crystal	space group	case	method	remark	result
tetragonal TiCuGeSi	P4/nmm, #129	-	DFT-LDA	-	density of states within about 0.2 eV of the Fermi energy 0.499 states/eV per atom
tetragonal GaB2As3	I-4m2, #119	-	r2SCAN meta-GGA	-	ρ 5.324 g/cm^3; mean nearest-neighbour (NN) spacing 2.165 Å; a-axis lattice constant 3.560 Å; lattice constant c 15.56 Å; average Ga-site bond length (4 nearest neighbors) 2.370 Å
trigonal WVS3Se	P3m1, #156	-	SCAN+rVV10	-	cell volume per atom 18.4 Å3/atom
CuPt-ordered InAlP2	R3m, #160	uniaxial [0001] strain of +1%	r2SCAN meta-GGA	-	strain energy 0.962 meV atom⁻¹; uniaxial tensile stress (negative in compression) 1.367 GPa
monoclinic Sb4SSeTe4	Pm, #6	-	HSE06+D3(BJ)	-	calculated band-gap energy 0.73 eV
monoclinic PbSiS2Se2	C2, #5	in the unit cell of GeSiS2Se2	r2SCAN meta-GGA	-	mean nearest-neighbour (NN) spacing 2.228 Å; average Pb-site bond length (4 nearest neighbors) 2.581 Å
hexagonal LaRhP	P63/mmc, #194	-	HSE06 hybrid DFT	doubtful: it includes the strain energy of another functional's geometry	ΔHf -1.45 eV per atom
hexagonal Sc2GeC	P63/mmc, #194	-	DFT (PBEsol)	-	lowest optical phonon frequency at Γ (imaginary shown as negative) 84.10 cm⁻¹
rhombohedral Pb2Ge2STe3	R3m, #160	(0001) biaxial strain, ε = +1.2%	HSE06 hybrid DFT	-	calculated minimum direct energy gap 1.176 eV; strain energy 1.975 meV atom⁻¹; mean in-plane stress (negative in compression) 0.884 GPa
rhombohedral Zr2RuCo3	R-3m, #166	-	DFT (PBEsol)	-	lowest optical phonon frequency at Γ (imaginary shown as negative) 73.99 cm⁻¹
monoclinic BaBi2O4	C2/m, #12	-	r2SCAN+D3(BJ)	without LO-TO splitting	maximum zone-center phonon frequency (no LO-TO splitting) 665 cm⁻¹
hexagonal MoPt3	P63/mmc, #194	-	DFT-LDA	-	density of states within about 0.4 eV of the Fermi energy 0.827 states/eV per atom
hexagonal HfZrCN	P-6m2, #187	-	PET-MAD-S 1.6 (machine-learned potential)	without LO-TO splitting	maximum zone-center phonon frequency (no LO-TO splitting) 703 cm⁻¹
rhombohedral Na2CoO2	R-3m, #166	-	vdW-DF-cx	-	density of states within about 0.2 eV of the Fermi energy 0.961 states/eV per atom; DOS spin polarization near EF -62.15 %; max. atomic spin moment ms 2.729 μB
monoclinic Mg2Hf2AsP3	Pm, #6	under 6 GPa pressure	r2SCAN meta-GGA	-	density of states within about 0.2 eV of the Fermi energy 0.141 states/eV per atom
tetragonal LaZr2Ir2	I4/mmm, #139	under 3 GPa pressure	DFT (PBEsol)	-	cell volume per atom 21.8 Å3/atom